Simulation summary

(101) face of alpha-cristobalite SiO2 carrying 4.9 hydroxyls per square nanometre as single silanols, surface O atom (bonded to H and Si, and to Hf of the adsorbate; level with the adsorbate-free surface's top heavy atom) beside the adsorbed product of the step O-Hf(NEtMe)3* + MeNH2 → O-Hf(NHMe)(NEtMe)2* + HNEtMe (earlier: Hf(NEtMe)4 binds at O-H and loses NEtMe as HNEtMe), coverage 0.61 per nm²
functional: r2SCAN ΔSCF on r2SCAN+rVV10 geometries
remark: its lab check passed, but had no case like this; the product may have lower forms
core-level O 1s binding energy (from the vacuum level of the adsorbate-free surface, calibrated to one measured line): 538.97 eV
core-level O 1s binding-energy shift (relative to the substrate's own line): 1.00 eV
initial-state part of the O 1s shift (relative to the substrate's own line): 0.87 eV
final-state (screening) part of the O 1s shift (relative to the substrate's own line): 0.13 eV